a free-standing (101) film of 8 cation layers cut from polar orthorhombic (Pca21) Hf0.5Zr0.5O2, polar axis c, Hf and Zr in alternate planes, 1×2 cell, with 3 × (OH⁻ added on the positive face and H⁺ added on the negative face) per 74 Å² cell by one-shot HSE06 on r2SCAN+rVV10 orbitals and geometries (remark: not checked against measurements) => parent bulk phase energy with the monoclinic (P21/c) bulk set to zero 66.1 meV per cation